Computed values

Calculations on zinc-blende BeSe (under uniaxial strain of -0.75% in the [111] direction) with r2SCAN yield an elastic strain energy of 0.529 meV atom⁻¹ and a uniaxial stress σ (positive in tension) of -1.242 GPa.
Calculations on GaBP$_2$ (space group P3m1, No. 156) ((0001) plane strained biaxially by +3%, remaining dimensions unchanged) with PBE yield an elastic strain energy of 21.63 meV atom⁻¹ and a ⟨σ$_∥$⟩ (tension positive) of 6.662 GPa.
With LDA, we obtain for AlInScN$_3$ (space group P3m1, No. 156) (under uniaxial strain of +2% in the [0001] direction) an elastic strain energy of 5.193 meV atom⁻¹ and a uniaxial stress σ (positive in tension) of 8.336 GPa.
Calculations on PtS (space group P4$_2$/mmc, No. 131) ((001)-plane biaxial strain: -3%) with r2SCAN yield an elastic strain energy of 18.55 meV atom⁻¹ and a ⟨σ$_∥$⟩ (tension positive) of -5.335 GPa.
With r2SCAN, we obtain for ordered Mg$_{0.5}$Zn$_{0.5}$O (space group P4/mmm, No. 123) (under +1.5% shear between [001] and [100]) an elastic strain energy of 0.814 meV atom⁻¹ and a shear stress component of 1.841 GPa.
With WC, we obtain for NaNCO (space group R3m) (+2.4% biaxial strain in the (0001) plane, other dimensions held) an elastic strain energy of 1.599 meV atom⁻¹ and a ⟨σ$_∥$⟩ (tension positive) of 0.961 GPa.
Calculations on zinc-blende ZnS (space group F$\bar{4}$3m, No. 216) (under uniaxial strain of +1% in the [111] direction) with PBE+D3(BJ) yield an elastic strain energy of 0.677 meV atom⁻¹ and a uniaxial stress σ (positive in tension) of 1.176 GPa.
Calculations on GaAs ((001) plane strained biaxially by +2.4%, remaining dimensions unchanged) with PBE yield an elastic strain energy of 11.28 meV atom⁻¹ and a ⟨σ$_∥$⟩ (tension positive) of 3.019 GPa.
Calculations on ZrSiC$_2$ (space group P3m1, No. 156) ((0001)-plane biaxial strain: -1.5%) with r2SCAN yield an elastic strain energy of 4.845 meV atom⁻¹ and a ⟨σ$_∥$⟩ (tension positive) of -3.875 GPa.
Calculations on AlNb$_2$C MAX phase (space group P6$_3$/mmc, No. 194) ((10$\bar{1}$0) plane strained biaxially by -4.5%, remaining dimensions unchanged) with PET-OMat-S (machine-learned potential) yield an elastic strain energy of 84.78 meV atom⁻¹ and a ⟨σ$_∥$⟩ (tension positive) of -22.89 GPa.
With GFN1-xTB (tight binding), we obtain for wurtzite BP (space group P6$_3$mc, No. 186) ((0001) plane strained biaxially by +2%, remaining dimensions unchanged) an elastic strain energy of 12.43 meV atom⁻¹ and a ⟨σ$_∥$⟩ (tension positive) of 7.947 GPa.
With r2SCAN, we obtain for ceria (CeO$_2$) ((001)-plane biaxial strain: -1%) an elastic strain energy of 3.953 meV atom⁻¹ and a ⟨σ$_∥$⟩ (tension positive) of -4.183 GPa.
Calculations on cubic AlP ((001)-plane biaxial strain: +2%) with rSCAN yield an elastic strain energy of 6.877 meV atom⁻¹ and a ⟨σ$_∥$⟩ (tension positive) of 2.637 GPa.
Calculations on GaBAsSb (space group R3m, No. 160) ((0001)-plane biaxial strain: +0.8%) with LDA yield an elastic strain energy of 1.608 meV atom⁻¹ and a ⟨σ$_∥$⟩ (tension positive) of 1.608 GPa.
Calculations on ZnSe ((110)-plane biaxial strain: +3%) with Stillinger-Weber (force field) yield an elastic strain energy of 13.70 meV atom⁻¹ and a ⟨σ$_∥$⟩ (tension positive) of 3.267 GPa.
Calculations on rock-salt BaSe (space group Fm-3m) (+1% biaxial strain in the (001) plane) with SevenNet-0+D3(BJ) (machine-learned potential) yield an elastic strain energy of 2.133 meV atom⁻¹ and a ⟨σ$_∥$⟩ (tension positive) of 0.930 GPa.
With GFN1-xTB (tight binding), we obtain for Cu (under uniaxial strain of +2% in the [111] direction) an elastic strain energy of 0.454 meV atom⁻¹ and a uniaxial stress σ (positive in tension) of 0.861 GPa.
Calculations on rock-salt MgS (space group Fm$\bar{3}$m, No. 225) (under +1.5% shear between [110] and [001]) with MACE-MPA-0 (machine-learned potential) yield an elastic strain energy of 0.676 meV atom⁻¹ and a shear stress component of 0.815 GPa.
With PET-OMAD-S (machine-learned potential), we obtain for rock-salt PbSe (space group Fm$\bar{3}$m, No. 225) ((001)-plane biaxial strain: +1.5%) an elastic strain energy of 4.934 meV atom⁻¹ and a ⟨σ$_∥$⟩ (tension positive) of 1.788 GPa.
With PBEsol, we obtain for CaC2-type BaO$_2$ (under +3% shear between [110] and [001]) an elastic strain energy of 1.324 meV atom⁻¹ and a shear stress component of 0.875 GPa.
Calculations on zinc-blende GaSb (space group F-43m) (-2.4% biaxial strain in the (001) plane) with PET-MAD-S 1.6 (machine-learned potential) yield an elastic strain energy of 8.135 meV atom⁻¹ and a ⟨σ$_∥$⟩ (tension positive) of -1.972 GPa.
Calculations on ZnO ((0001)-plane biaxial strain: +2.4%) with PET-MAD-S 1.6 (machine-learned potential) yield an elastic strain energy of 9.160 meV atom⁻¹ and a ⟨σ$_∥$⟩ (tension positive) of 5.069 GPa.
Calculations on AlIn$_2$N$_3$ (space group P$\bar{3}$m1, No. 164) (under uniaxial strain of -2.4% in the [0001] direction) with PET-MAD-S 1.6 (machine-learned potential) yield an elastic strain energy of 8.483 meV atom⁻¹ and a uniaxial stress σ (positive in tension) of -10.14 GPa.
Calculations on Al$_2$NP (space group R3m, No. 160) ((0001)-plane biaxial strain: -1.6%) with LDA yield an elastic strain energy of 5.637 meV atom⁻¹ and a ⟨σ$_∥$⟩ (tension positive) of -3.974 GPa.
With PET-OMAD-S (machine-learned potential), we obtain for GaAlSb2 (space group P-4m2) (+1.2% biaxial strain in the (001) plane) an elastic strain energy of 1.832 meV atom⁻¹ and a ⟨σ$_∥$⟩ (tension positive) of 0.842 GPa.
With PET-OMat-S (machine-learned potential), we obtain for B1 LuS ((001)-plane biaxial strain: +0.75%) an elastic strain energy of 1.563 meV atom⁻¹ and a ⟨σ$_∥$⟩ (tension positive) of 1.683 GPa.
With SevenNet-l3i5 (machine-learned potential), we obtain for ordered Si$_{0.5}$Ge$_{0.5}$ (space group P$\bar{6}$m2, No. 187) ((10$\bar{1}$0)-plane biaxial strain: -3.6%) an elastic strain energy of 24.99 meV atom⁻¹ and a ⟨σ$_∥$⟩ (tension positive) of -5.179 GPa.
Calculations on hcp Li (space group P63/mmc) (+3% uniaxial strain along [0001]) with MEAM (force field) yield an elastic strain energy of 1.410 meV atom⁻¹ and a uniaxial stress σ (positive in tension) of 0.713 GPa.
Calculations on B1 BaTe (under uniaxial strain of +1.5% in the [001] direction) with PBE+D3(BJ) yield an elastic strain energy of 2.132 meV atom⁻¹ and a uniaxial stress σ (positive in tension) of 1.051 GPa.
With non-SCC DFTB (tight binding), we obtain for w-BN (space group P63mc) (+2% biaxial strain in the (10-10) plane, other dimensions held) an elastic strain energy of 10.80 meV atom⁻¹ and a ⟨σ$_∥$⟩ (tension positive) of 12.85 GPa.
With GFN1-xTB (tight binding), we obtain for AlB$_3$N$_4$ (space group P$\bar{4}$3m, No. 215) (under +3.38% shear between [110] and [001]) an elastic strain energy of 5.543 meV atom⁻¹ and a shear stress component of 7.259 GPa.
Calculations on fluorite-type Ga$_2$Au (under uniaxial strain of -2.4% in the [001] direction) with CHGNet 0.3.0 (machine-learned potential) yield an elastic strain energy of 0.186 meV atom⁻¹ and a uniaxial stress σ (positive in tension) of 0.000 GPa.